Simulation summary

According to r²SCAN, Sc2MnGa in P4/mmm has a K0 of 74 GPa.
At the HSE06 level, RbPH in P1 shows a K0 of 11 GPa.
According to r²SCAN, Nb4CuTe8 in F-43m has a K0 of 62 GPa.
According to PET-OMat-S (machine-learned potential), SnPdCuAu in Ama2 has a K0 of 115 GPa.